Task: estimate the rev-vdW-DF2//r2SCAN+rVV10 result for the etch step *RuO3 + *Cl → RuO3Cl(g) (the Ru is an adatom, and takes Cl from the terrace) on Ru(0001) + 4.0 Cl nm⁻² (terrace) (cell area 1.01 nm²) (remark: not checked against measurements; the open-shell product is less sure).
Answer: energy of reaction with the products at infinite separation 5.92 eV